First-principles data

Neutral interstitial Y in Sb6 Y5 Zr1 (space group C2/m) (simulation box of 36 atoms) was studied in AM05, where its density of states within about 0.4 eV of the Fermi energy equals 0.426 states/eV per atom.
A neutral Te-on-Ag antisite (site 1 of 2) in AgSbTe2 (space group P-3m1) (36-atom cell) was studied in DFT-HSE06, where its density of states within about 0.4 eV of the Fermi energy equals 0.416 states/eV per atom.
Within DFT-r2SCAN, a Na dopant on a Ca site (14-fold site) in As3 Ca5 (space group P63/mcm) (1/20 substitution) is found to have a density of states within about 0.4 eV of the Fermi energy of 0.225 states/eV per atom.
Within DFT-HSE06, a P dopant on an O site (next to 2 Ni) in LTO La2NiO4 (P doping level: 6.25%) is found to have a density of states within about 0.4 eV of the Fermi energy of 0.001 states/eV per atom, a total spin magnetic moment of the cell of 5 Bohr magnetons and a maximum atom-resolved spin moment of 1.717 Bohr magnetons.
Within DFT-r2SCAN, Ta substituting for Ti (6-fold site) in Ti2W2AlC3 (space group P63mc) (25% Ta) is found to have a density of states within about 0.4 eV of the Fermi energy of 0.332 states/eV per atom.
Ba3Ag2 (space group R-3) was studied in TM, where its density of states within about 0.4 eV of the Fermi energy equals 1.043 states/eV per atom.
The neutral Sc vacancy in Hf3 N6 Sc2 Y1 (space group C2/m) (simulation box of 36 atoms) was studied in DFT-r2SCAN, where its density of states within about 0.4 eV of the Fermi energy equals 0.200 states/eV per atom.
A Co dopant on a Rh site in Rh1 Y3 Zn2 (space group P4/mmm) (1/4 substitution) was studied in mBEEF, where its density of states within about 0.4 eV of the Fermi energy equals 0.654 states/eV per atom, its spin polarization near the Fermi level equals -0.55 %, its total spin magnetic moment of the cell equals 0.922 Bohr magnetons and its maximum atom-resolved spin moment equals 1.643 Bohr magnetons.
Within DFT-r2SCAN, Gd1 In1 (space group R-3m) is found to have a density of states within about 0.4 eV of the Fermi energy of 0.685 states/eV per atom, a spin polarization near the Fermi level of 21.20 % and a maximum atom-resolved spin moment of 6.944 Bohr magnetons.
Within DFT-PBEsol, a Sb dopant on a Pt site in A15 V3Pt (1/8 substitution) is found to have a density of states within about 0.4 eV of the Fermi energy of 1.131 states/eV per atom.
La2Ni3IrGe4 (space group P-4m2) was studied in DFT-PBEsol, where its density of states within about 0.4 eV of the Fermi energy equals 0.574 states/eV per atom, its spin polarization near the Fermi level equals 0.28 % and its maximum atom-resolved spin moment equals 0.102 Bohr magnetons.
RhPtSi (space group F-43m) was studied in MS-PBEl, where its density of states within about 0.4 eV of the Fermi energy equals 0.308 states/eV per atom.
Within BEEF-vdW, a neutral La-on-Ca antisite in CaLa3Se4 (space group Pm-3m) (32-atom cell) is found to have a density of states within about 0.4 eV of the Fermi energy of 0.656 states/eV per atom.
Ag substituting for Ru in Nb6RuAu (space group Pm-3) (1 in 4) was studied in HISS, where its density of states within about 0.4 eV of the Fermi energy equals 0.689 states/eV per atom.
Neutral interstitial Nb in C2 Nb3 (space group R-3c) (simulation box of 40 atoms) was studied in DFT-HSE06, where its density of states within about 0.4 eV of the Fermi energy equals 0.332 states/eV per atom.
Al3 Hf2 Rh1 (space group R-3m) was studied in TASK, where its density of states within about 0.4 eV of the Fermi energy equals 0.580 states/eV per atom.
Within HSE03, the neutral Ir vacancy in Hf2 Ir1 Ta1 (space group P4/mmm) (simulation box of 32 atoms) is found to have a density of states within about 0.4 eV of the Fermi energy of 0.742 states/eV per atom.
A Ti dopant on a Ta site in Al1 B8 Nb2 Ta1 (space group P6/mmm) (1/4 substitution) was studied in DFT-PBEsol, where its density of states within about 0.4 eV of the Fermi energy equals 0.243 states/eV per atom.
Sn substituting for Ge in FeGe2 (space group I4/mcm) (1 in 16) was studied in DFT-r2SCAN, where its density of states within about 0.4 eV of the Fermi energy equals 0.397 states/eV per atom, its spin polarization near the Fermi level equals -5.58 %, its total spin magnetic moment of the cell equals 14.53 Bohr magnetons and its maximum atom-resolved spin moment equals 2.161 Bohr magnetons.
The neutral W vacancy in V1 W1 (space group Pm-3m) (simulation box of 32 atoms) was studied in WC, where its density of states within about 0.4 eV of the Fermi energy equals 0.924 states/eV per atom.
Cu2 Ga1 Ti1 (space group Fm-3m) was studied in DFT-r2SCAN, where its density of states within about 0.4 eV of the Fermi energy equals 0.398 states/eV per atom.
Hf1 In1 Ti1 Zr1 (space group Pmmm) was studied in vdW-DF-cx, where its density of states within about 0.4 eV of the Fermi energy equals 1.083 states/eV per atom.
Within DFT-HSE06, a Pd dopant on an Ag site in Ag1 In1 Y4 (space group P4/mmm) (1/4 substitution) is found to have a density of states within about 0.4 eV of the Fermi energy of 0.946 states/eV per atom.
Within HISS, Ta5 Ti5 W2 (space group C2/m) is found to have a density of states within about 0.4 eV of the Fermi energy of 0.899 states/eV per atom.
Zr2Si (space group I4/mcm) was studied in DFT-r2SCAN, where its density of states within about 0.4 eV of the Fermi energy equals 0.498 states/eV per atom.
Within DFT-PBEsol, neutral antisite Al on the Ru sublattice (next to 6 Al and 2 Ti) in Al5 Ru6 Ti1 (space group I4/mmm) (simulation box of 24 atoms) (remark: doubtful) is found to have a density of states within about 0.4 eV of the Fermi energy of 0.516 states/eV per atom.
Within DFT-HSE06, a Zr dopant on a Ti site (12-fold site) in Al1 Ga2 Ge5 Ti4 (space group C2) (1/16 substitution) is found to have a density of states within about 0.4 eV of the Fermi energy of 0.354 states/eV per atom.
Within DFT-HSE06, As2 Nb1 Si2 Zr1 (space group P4mm) is found to have a density of states within about 0.4 eV of the Fermi energy of 0.228 states/eV per atom.
Within r2SCAN+SOC, Nb1 Ru2 Ta3 W2 (space group Pmm2) is found to have a density of states within about 0.4 eV of the Fermi energy of 0.478 states/eV per atom.
Hf3Ni2Ge4 (space group C2/m) was studied in DFT-HSE06, where its density of states within about 0.4 eV of the Fermi energy equals 0.312 states/eV per atom.
Within DFT-PBEsol, the neutral Ni vacancy in Al2 Cu2 Hf2 Ni1 Rh1 (space group P-4m2) (simulation box of 32 atoms) is found to have a density of states within about 0.4 eV of the Fermi energy of 0.536 states/eV per atom.
Within DFT-PBEsol, La1 Ni2 Pd2 Pt1 (space group Cmmm) is found to have a density of states within about 0.4 eV of the Fermi energy of 0.962 states/eV per atom, a VRH shear modulus G of 69.02 GPa, a polycrystalline Young's modulus (Hill) of 181.5 GPa, an enthalpy of mixing ΔH_mix from the Cmmm end members LaPtPd4 and LaPtNi4 of 15.25 meV/atom, a Voigt-Reuss-Hill Poisson ratio ν_VRH of 0.315 and an isotropic aggregate VP of 4.765 km/s.